Calculated properties

When (1-ethyl-1,4-cyclohexadiene)(ethylbenzene)ruthenium adsorbed on a full inhibitor layer of 3-hexyne (bound by hexyne → C6H9* + ½ H2; 2.7 per nm²), less one molecule per cell, on bare copper(111) (supercell area of 1.48 nm²) is calculated with rev-vdW-DF2//r2SCAN+rVV10 (remark: not checked against measurements), the non-dissociative adsorption energy (negative if bound) is -0.92 eV.
When the reaction MoO2Cl2 → MoO2Cl* + Cl* at a full inhibitor layer of aniline (bound by aniline → C6H6N* + H*; 1.7 per nm²) on bare amorphous HfO₂ surface (supercell area of 1.19 nm²) is calculated with HSE06-D3(BJ)//r2SCAN+rVV10 (remark: not checked against measurements; in the adsorbed product the ligand only bridges to the surface; one patch of a glass that a learned potential made), the energy of the adsorbed products relative to the separated reactants is -1.40 eV.
We ran transition-state theory on rev-vdW-DF2//r2SCAN+rVV10 on the reaction [C11H19O2]* + Ru(tmm)(CO)3 → [C11H19O2]Ru(tmm)(CO)2* + CO (Ru(tmm)(CO)3 = tricarbonyl(trimethylenemethane)ruthenium) at a full inhibitor layer of 2,2,6,6-tetramethyl-3,5-heptanedione (enol) (bound by Hthd → C11H19O2* + ½ H2; 1.7 per nm²), less one molecule per cell, on bare TiN(100) (1.78 nm² cell, gas at 10 Pa) (remark: not checked against measurements; a lower path may exist; a structure isn't fully relaxed; from a constrained structure, not a true saddle; its electronic state is in doubt; the final products' energy is unknown; with estimated vibrations) and found that its log10 of the site-normalized net reaction rate in s⁻¹ at 150 °C, with competing channels neglected is -36.9, its log10 of the site-normalized net reaction rate in s⁻¹ at 250 °C, with competing channels neglected is -30.4 and its log10 of the site-normalized net reaction rate in s⁻¹ at 350 °C, with competing channels neglected is -25.9.
We ran transition-state theory on r2SCAN+rVV10 on MoF6 adsorbed on a full inhibitor layer of bis(dimethylamino)dimethylsilane (bound by SiMe2(NMe2)2 → SiC6H17N2* + ½ H2; 2.0 per nm²), less one molecule per cell, on bare molybdenum(110) (supercell area of 1.54 nm²) (remark: not checked against measurements; with estimated vibrations) and found that its activation energy for molecular desorption from the Arrhenius equation at 400 °C is 4.94 eV, its lg(A/s⁻¹) for desorption of the undissociated molecule, T = 400 °C is 16.2, its decadic logarithm of the molecular desorption rate constant in s⁻¹ at 250 °C is -31.4, its decadic logarithm of the molecular desorption rate constant in s⁻¹ at 400 °C is -20.8 and its decadic logarithm of the molecular desorption rate constant in s⁻¹ at 550 °C is -14.1.
When the reaction MoOCl4 → MoOCl3* + Cl* on W(110), with half a layer of O in threefold hollows (2×1) (1.13 nm² cell, gas at 10 Pa) is calculated with transition-state theory on r2SCAN+rVV10 (remark: this method missed its lab check on sticking probabilities; a structure isn't fully relaxed; includes a rearrangement of the surface; with estimated vibrations), the log10 of the site-normalized net reaction rate in s⁻¹ at 150 °C, with competing channels neglected is 4.2, the log10 of the site-normalized net reaction rate in s⁻¹ at 250 °C, with competing channels neglected is 4.2, the log10 of the site-normalized net reaction rate in s⁻¹ at 350 °C, with competing channels neglected is 4.1 and the log10 of the site-normalized net reaction rate in s⁻¹ at 450 °C, with competing channels neglected is 4.1.
We ran r2SCAN+rVV10 on tetrakis(dimethylamido)hafnium adsorbed on a full inhibitor layer of p-toluidine (bound by toluidine → C7H8N* + ½ H2; 1.9 per nm²), less one molecule per cell, on bare ruthenium(0001) (supercell area of 1.57 nm²) (remark: not checked against measurements) and found that its non-dissociative adsorption energy (negative if bound) is -2.41 eV.
When the reaction Si-H* + Hf(NEtMe)4 → Si-Hf(NEtMe)3* + HNEtMe (Hf(NEtMe)4 = tetrakis(ethylmethylamido)hafnium) on α-cristobalite SiO2(101) with 4.9 Si-H per nm² (1.63 nm² cell) is calculated with r2SCAN+rVV10, the H–N separation at the saddle point for the bond that forms is 1.21 angstrom, the Hf–Si separation at the saddle point for the bond that forms is 3.98 angstrom, the d_TS(Si–H) of the bond cleaved in the reaction is 2.03 angstrom and the minimum possible magnitude of the transition state's imaginary frequency is 398 cm^-1.